Computed values

## SrY$_{3}$Co [Pm$\bar{3}$m, cubic]
r²SCAN results
interband ε2 (0.5 eV): 63
interband ε2 (0.75 eV): 31
interband ε2 (1 eV): 23
interband ε2 (1.25 eV): 18
interband ε2 (1.5 eV): 21
interband ε2 (2 eV): 17

## Zr10RhSb5 [I422]
r²SCAN results
interband ε2 (0.5 eV): 71
interband ε2 (0.75 eV): 61
interband ε2 (1 eV): 42
interband ε2 (1.25 eV): 32
interband ε2 (1.5 eV): 25
interband ε2 (2 eV): 14

## SrPt$_{2}$O$_{4}$ [I4$_{1}$/a, tetragonal]
r²SCAN results
interband ε2 (3 eV): 1.4
interband ε2 (5 eV): 4.6

## FeNi$_{2}$Pt [P4/mmm, tetragonal]
r²SCAN results
interband ε2 (0.5 eV): 29
interband ε2 (0.75 eV): 47
interband ε2 (1 eV): 36
interband ε2 (1.25 eV): 41
interband ε2 (1.5 eV): 42
interband ε2 (2 eV): 33

## Ca$_{2}$B$_{5}$ [C2/c, monoclinic]
r²SCAN results
interband ε2 (0.5 eV): 37
interband ε2 (0.75 eV): 14
interband ε2 (1 eV): 6.9
interband ε2 (1.25 eV): 4.9
interband ε2 (1.5 eV): 8.4
interband ε2 (2 eV): 12

## Mg$_{3}$Ir$_{5}$B$_{2}$ [P4/mbm, tetragonal]
r²SCAN results
interband ε2 (3 eV): 11
interband ε2 (5 eV): 7.7

## TaRhP [P$\bar{6}$2m, hexagonal]
r²SCAN results
interband ε2 (0.5 eV): 65
interband ε2 (0.75 eV): 44
interband ε2 (1 eV): 32
interband ε2 (1.25 eV): 33
interband ε2 (1.5 eV): 28
interband ε2 (2 eV): 21

## V$_{5}$Ga$_{4}$ [I4/mmm, tetragonal]
r²SCAN results
interband ε2 (3 eV): 23
interband ε2 (5 eV): 10

## PtZn5 [P-62m]
r²SCAN results
interband ε2 (0.5 eV): 38
interband ε2 (0.75 eV): 42
interband ε2 (1 eV): 41
interband ε2 (1.25 eV): 26
interband ε2 (1.5 eV): 18
interband ε2 (2 eV): 12

## BaZnSbF [P4/nmm, tetragonal]
r²SCAN results
interband ε2 (0.5 eV): 0.02
interband ε2 (0.75 eV): 0.02
interband ε2 (1 eV): 0.10
interband ε2 (1.25 eV): 0.15
interband ε2 (1.5 eV): 0.16
interband ε2 (2 eV): 1.0

## Y3CuGa12 [P4/mmm]
r²SCAN results
interband ε2 (0.5 eV): 95
interband ε2 (0.75 eV): 63
interband ε2 (1 eV): 59
interband ε2 (1.25 eV): 55
interband ε2 (1.5 eV): 48
interband ε2 (2 eV): 34

## YScAl6 [P-6m2]
r²SCAN results
interband ε2 (0.5 eV): 49
interband ε2 (0.75 eV): 29
interband ε2 (1 eV): 32
interband ε2 (1.25 eV): 31
interband ε2 (1.5 eV): 30
interband ε2 (2 eV): 29

## ScMgPtAu [F$\bar{4}$3m, cubic]
r²SCAN results
interband ε2 (0.5 eV): 140
interband ε2 (0.75 eV): 31
interband ε2 (1 eV): 11
interband ε2 (1.25 eV): 5.3
interband ε2 (1.5 eV): 3.7
interband ε2 (2 eV): 4.1

## BiSn$_{4}$Te$_{7}$ [P$\bar{3}$m1, trigonal]
r2SCAN+rVV10 results
interband ε2 (0.5 eV): 55
interband ε2 (0.75 eV): 27
interband ε2 (1 eV): 13
interband ε2 (1.25 eV): 11
interband ε2 (1.5 eV): 13
interband ε2 (2 eV): 29

## Ag2ZnGa [Fm-3m]
r²SCAN results
interband ε2 (3 eV): 8.7
interband ε2 (5 eV): 2.6

## TiAsTe$_{4}$ [C2/m, monoclinic]
r2SCAN+rVV10 results
interband ε2 (0.5 eV): 35
interband ε2 (0.75 eV): 24
interband ε2 (1 eV): 30
interband ε2 (1.25 eV): 24
interband ε2 (1.5 eV): 20
interband ε2 (2 eV): 14

## Au$_{4}$ZnIn [P2$_{1}$/m, monoclinic]
r²SCAN results
interband ε2 (0.5 eV): 95
interband ε2 (0.75 eV): 49
interband ε2 (1 eV): 38
interband ε2 (1.25 eV): 28
interband ε2 (1.5 eV): 20
interband ε2 (2 eV): 13

## Pd$_{3}$Pt$_{3}$In$_{2}$ [Pmmm, orthorhombic]
r²SCAN results
interband ε2 (3 eV): 13
interband ε2 (5 eV): 6.7

## AgMg$_{3}$Se$_{4}$ [Pm$\bar{3}$m, cubic]
r²SCAN results
interband ε2 (3 eV): 0.22
interband ε2 (5 eV): 8.4

## Cu$_{8}$Ge$_{2}$Si [Immm, orthorhombic]
r²SCAN results
interband ε2 (3 eV): 15
interband ε2 (5 eV): 7.3

## Sn$_{6}$SeS$_{5}$ [C2/m, monoclinic]
r2SCAN+rVV10 results
interband ε2 (0.5 eV): 19
interband ε2 (0.75 eV): 15
interband ε2 (1 eV): 16
interband ε2 (1.25 eV): 19
interband ε2 (1.5 eV): 22
interband ε2 (2 eV): 29

## Ti$_{2}$S$_{3}$ [P2$_{1}$/m, monoclinic]
r²SCAN results
interband ε2 (0.5 eV): 55
interband ε2 (0.75 eV): 46
interband ε2 (1 eV): 26
interband ε2 (1.25 eV): 11
interband ε2 (1.5 eV): 6.6
interband ε2 (2 eV): 6.9

## Pd$_{5}$Cu$_{5}$Au$_{2}$ [C2/m, monoclinic]
r²SCAN results
interband ε2 (0.5 eV): 55
interband ε2 (0.75 eV): 32
interband ε2 (1 eV): 34
interband ε2 (1.25 eV): 29
interband ε2 (1.5 eV): 23
interband ε2 (2 eV): 16

## Ba2PdGa10 [I4/mmm]
r²SCAN results
interband ε2 (0.5 eV): 73
interband ε2 (0.75 eV): 52
interband ε2 (1 eV): 38
interband ε2 (1.25 eV): 26
interband ε2 (1.5 eV): 20
interband ε2 (2 eV): 20

## HgTl [Pm$\bar{3}$m, cubic]
r²SCAN results
interband ε2 (3 eV): 19
interband ε2 (5 eV): 4.2

## Gd$_{3}$NiSi$_{2}$ [Pnma, orthorhombic]
r²SCAN results
interband ε2 (3 eV): 11
interband ε2 (5 eV): 7.9

## Fe₂HoSi₂ [I4/mmm]
r²SCAN results
interband ε2 (0.5 eV): 40
interband ε2 (0.75 eV): 32
interband ε2 (1 eV): 26
interband ε2 (1.25 eV): 22
interband ε2 (1.5 eV): 20
interband ε2 (2 eV): 15

## Sc$_{2}$NbN$_{3}$ [Pnma, orthorhombic]
r²SCAN results
interband ε2 (0.5 eV): 24
interband ε2 (0.75 eV): 24
interband ε2 (1 eV): 28
interband ε2 (1.25 eV): 12
interband ε2 (1.5 eV): 6.2
interband ε2 (2 eV): 2.5

## Y$_{3}$Cu$_{6}$Ga$_{5}$ [Immm, orthorhombic]
r²SCAN results
interband ε2 (0.5 eV): 65
interband ε2 (0.75 eV): 49
interband ε2 (1 eV): 37
interband ε2 (1.25 eV): 31
interband ε2 (1.5 eV): 23
interband ε2 (2 eV): 15

## LaNiGa2 [R-3m]
r²SCAN results
interband ε2 (0.5 eV): 78
interband ε2 (0.75 eV): 45
interband ε2 (1 eV): 28
interband ε2 (1.25 eV): 18
interband ε2 (1.5 eV): 12
interband ε2 (2 eV): 12

## CaAu$_{2}$Ge$_{2}$ [I4/mmm, tetragonal]
r²SCAN results
interband ε2 (0.5 eV): 23
interband ε2 (0.75 eV): 19
interband ε2 (1 eV): 15
interband ε2 (1.25 eV): 9.2
interband ε2 (1.5 eV): 7.9
interband ε2 (2 eV): 9.3

## BaCu$_{2}$Al [P6$_{3}$/mmc, hexagonal]
r²SCAN results
interband ε2 (0.5 eV): 28
interband ε2 (0.75 eV): 20
interband ε2 (1 eV): 20
interband ε2 (1.25 eV): 18
interband ε2 (1.5 eV): 15
interband ε2 (2 eV): 8.6